First-principles data

Q: What does r2SCAN+rVV10 give for NpTl2Te3 (space group C2/m)?
A: The hole mass (along [10−1]) is 0.18 m_e, the hole mass (at 2° from [101]) is 1.5 m_e and the hole mass (along b) is 6.2 m_e.

Q: What does r2SCAN+rVV10 give for C9H10N4S2 (space group P-1)?
A: The hole mass (at 14° from the normal to the bc plane) is 1.8 m_e, the hole mass (at 2° from b) is 7.5 m_e and the hole mass (normal to the ab plane) is 41 m_e.

Task: estimate the r²SCAN result for SnAgF6 (space group P-1).
Answer: hole mass (at 23° from the normal to the ab plane) 3.4 m_e and hole mass (at 8° from a) 16 m_e

Task: estimate the r2SCAN+U result for MoMnF6 (space group R-3).
Answer: hole mass (in the ab plane) 4.9 m_e and hole mass (along c) 4.9 m_e

Q: What does r2SCAN+rVV10 give for NpSc3Li4Te8 (space group R-3m)?
A: The hole mass (in the ab plane) is 0.28 m_e and the hole mass (along c) is 13 m_e.

Task: estimate the r2SCAN+rVV10 result for Sn2Se3 (tin sesquiselenide) (space group Cc).
Answer: hole mass (at 13° from the normal to the ab plane) 0.40 m_e, hole mass (at 13° from a) 0.72 m_e and hole mass (along b) 1.9 m_e

Q: What does r2SCAN+rVV10 give for Sn2PbCs2S4 (space group C2/m)?
A: The hole mass (along b) is 0.28 m_e, the hole mass (at 3° from a) is 3.4 m_e and the hole mass (at 3° from the normal to the ab plane) is 4.7 m_e.

Q: What does r²SCAN give for CaB3O4(OH)3·H2O (space group P2_1)?
A: The hole mass (at 3° from c) is 7.4 m_e and the hole mass (along b) is 14 m_e.

Q: What does r²SCAN give for AgCoLi2H6 (space group P-3m1)?
A: The hole mass (in the ab plane) is 1.3 m_e and the hole mass (along c) is 0.83 m_e.

Task: estimate the r2SCAN+rVV10 result for C22H20Br2N4O6S2 (space group P-1).
Answer: hole mass (at 2° from [10−1]) 2.2 m_e

Task: estimate the r2SCAN+rVV10 result for MoO2Cl2 (molybdenum dioxydichloride) (space group Pmm2).
Answer: hole mass (along a) 0.76 m_e, hole mass (along b) 2.2 m_e and hole mass (along c) 20 m_e

Q: What does r2SCAN+rVV10 give for AlRb3Sb2 (space group Ibam)?
A: The hole mass (along c) is 0.58 m_e, the hole mass (along a) is 0.80 m_e and the hole mass (along b) is 26 m_e.

Q: What does r2SCAN+rVV10 give for C17H14ClNO2 (space group P-1)?
A: The hole mass (at 19° from the normal to the ac plane) is 17 m_e and the hole mass (at 17° from a) is 44 m_e.

Q: What does r²SCAN give for Sr2NF (strontium nitride fluoride) (space group R3m)?
A: The hole mass (in the ab plane) is 4.0 m_e.

Task: estimate the r2SCAN+rVV10 result for Cs3Ag3As2 (space group R-3m).
Answer: hole mass (in the ab plane) 1.4 m_e and hole mass (along c) 1.1 m_e

Q: What does r2SCAN+rVV10 give for AlS (aluminum monosulfide) (space group C2/m)?
A: The hole mass (along a) is 0.58 m_e and the hole mass (along b) is 1.6 m_e.